rev-vdW-DF2 gives a bilayer of H-WSeTe (Se-W-Te from the bottom) in AbA CbC stacking (sites lettered from the bottom, anions in capitals) (remark: not checked against measurements; sensitive to the choice of valence shells) a total energy referenced to the AbA BaB-stacked structure of 35.77 meV per unit cell and a d_int (distance between the layers' facing atomic planes) of 3.443 Å.